Simulation summary

Task: estimate the r²SCAN0 result for Sr3CaZr4O12 in P-42m (remark: doubtful: it includes the strain energy of another functional's geometry).
Answer: formation energy referenced to the I4/mcm phases of SrZrO₃ and CaZrO₃ 2.825 meV/atom

Task: estimate the TM result for SrCaZr2O6 in I-42m.
Answer: formation energy referenced to the I4/mcm phases of SrZrO₃ and CaZrO₃ -0.782 meV/atom